Computed values

With the study of doping limits (r2SCAN, against HSE06's band edges), we obtain for rhombohedral MgCd<sub>4</sub>O<sub>5</sub> (space group R-3m) a p-type doping limit above the valence-band top of 0.64 eV and a n-type doping limit below the conduction-band bottom of -1.66 eV. Calculations on orthorhombic Ba<sub>3</sub>CrO<sub>6</sub> (space group Cmc2<sub>1</sub>) with HSE yield a computed least direct gap of 1.87 eV. With GGA-PBEsol, we obtain for cubic Y<sub>3</sub>AlN (space group Pm-3m) a formation energy of -1.0 eV/atom. Calculations on orthorhombic NiGa<sub>7</sub>Mo<sub>8</sub>O<sub>32</sub> (space group Fmm2) with r2SCAN+U yield a computed band gap of 1.6 eV.